{"compound": "a 5-atom Mo cluster on bare tetragonal W2N(001), of the β-Mo2N type", "system": "unreacted with the surface", "method": "GGA-PBEsol", "remark": "the same calculation in r2SCAN+rVV10 missed its lab check; rests on an intact structure that is metastable against reacting with the surface; the surface is metastable, as it has a lower form", "energy of the heaped or upright form less the flat-lying form [eV]": 0.16}
{"compound": "6-atom Rh cluster on the Ru(0001) surface", "system": "no chemical reaction with the support", "method": "GGA-PBEsol", "remark": "the same calculation in r2SCAN+rVV10 missed its lab check", "energy of the heaped or upright form less the flat-lying form [eV]": 1.66}
{"compound": "cluster of 2 Co atoms on Si(111) with each top Si atom bonded to one CH₃", "system": "no chemical reaction with the support", "method": "r2SCAN+rVV10", "remark": "this method missed its lab check; may include a change of the surface itself; an atom lies within the surface; a much lower form may have been missed; the flat form isn't level", "energy of the heaped or upright form less the flat-lying form [eV]": 4.16}
{"compound": "a 6-atom Ta cluster on monolayer MoS2", "system": "unreacted with the surface", "method": "HSE06+D3(BJ)//r2SCAN+rVV10", "remark": "the same calculation in r2SCAN+rVV10 missed its lab check; rests on an intact structure that is metastable against reacting with the surface; the program warned about an electronic state", "energy of the heaped or upright form less the flat-lying form [eV]": -2.17}
{"compound": "4-atom Pt cluster on bare distorted cubic TaN(100)", "system": "no chemical reaction with the support", "method": "GGA-PBEsol", "remark": "the same calculation in r2SCAN+rVV10 missed its lab check; rests on an intact structure that is metastable against reacting with the surface; a soft, vacancy-free slab, unlike the real crystal", "energy of the heaped or upright form less the flat-lying form [eV]": 0.84}
{"compound": "a 6-atom Ag cluster on bare GaN(10-10)", "system": "unreacted with the surface", "method": "HSE06+D3(BJ)//r2SCAN+rVV10", "remark": "the same calculation in r2SCAN+rVV10 missed its lab check; a larger cell may hold a lower, longer shape; the program warned about an electronic state", "energy of the heaped or upright form less the flat-lying form [eV]": -0.11}
{"compound": "2-atom Ag cluster on α-SiO₂(101) (cristobalite) with a surface F density of 4.9 nm⁻²", "system": "no chemical reaction with the support", "method": "r2SCAN+rVV10", "remark": "this method missed its lab check", "energy of the heaped or upright form less the flat-lying form [eV]": 0.00}
{"compound": "5-atom Al cluster on the Pt(111) surface", "system": "no chemical reaction with the support", "method": "GGA-PBEsol", "remark": "the same calculation in r2SCAN+rVV10 missed its lab check", "energy of the heaped or upright form less the flat-lying form [eV]": 1.71}
{"compound": "clean W-terminated WC(0001) surface with an adsorbed Al_6 cluster", "system": "no chemical reaction with the support", "method": "r2SCAN+rVV10", "remark": "this method missed its lab check; a much lower form may have been missed; a larger cell may hold a lower, longer shape; the heaped form may be barely stable, or a saddle", "energy of the heaped or upright form less the flat-lying form [eV]": 3.49}
{"compound": "cluster of 3 Sb atoms on the bare (0001) surface of α-Al₂O₃", "system": "no chemical reaction with the support", "method": "r2SCAN+rVV10", "remark": "this method missed its lab check; the flat form isn't level", "energy of the heaped or upright form less the flat-lying form [eV]": 1.44}
{"compound": "Ti_6 on clean TaC(100)", "system": "no chemical reaction with the support", "method": "GGA-PBEsol", "remark": "the same calculation in r2SCAN+rVV10 missed its lab check; its magnetic state differs between methods", "energy of the heaped or upright form less the flat-lying form [eV]": 0.73}
{"compound": "5-atom Rh cluster on the Mo(110) surface", "system": "no chemical reaction with the support", "method": "RPBE", "remark": "the same calculation in r2SCAN+rVV10 missed its lab check", "energy of the heaped or upright form less the flat-lying form [eV]": 2.57}
{"compound": "Mo_6 on TiN(111) whose next N layer is fully replaced by NH", "system": "no chemical reaction with the support", "method": "r2SCAN+rVV10", "remark": "this method missed its lab check; rests on an intact structure that is metastable against reacting with the surface; an idealized termination", "energy of the heaped or upright form less the flat-lying form [eV]": -4.19}
{"compound": "4-atom Re cluster on the W(110) surface", "system": "no chemical reaction with the support", "method": "GGA-PBEsol", "remark": "the same calculation in r2SCAN+rVV10 missed its lab check", "energy of the heaped or upright form less the flat-lying form [eV]": 2.43}
{"compound": "W_6 on monolayer h-BN", "system": "no chemical reaction with the support", "method": "HSE06+D3(BJ)//r2SCAN+rVV10", "remark": "the same calculation in r2SCAN+rVV10 missed its lab check; the program warned about an electronic state", "energy of the heaped or upright form less the flat-lying form [eV]": -3.04}
{"compound": "5-atom Al cluster on the Ta(110) surface", "system": "no chemical reaction with the support", "method": "RPBE", "remark": "the same calculation in r2SCAN+rVV10 missed its lab check", "energy of the heaped or upright form less the flat-lying form [eV]": 0.31}